Calculated properties

CsHg2MnCl8 (space group P-1, #2); r2SCAN+U+rVV10; m*_DOS (electrons): 7.0 mₑ; effective density of states for electrons at T = 300 K: 4.6e+20 per cm³; energy of the next same-spin conduction band above the lowest conduction band: 1.59 eV; mh: 8.7 mₑ; hole density-of-states effective mass: 10 mₑ; effective valence band density of states (300 K): 8.1e+20 per cm³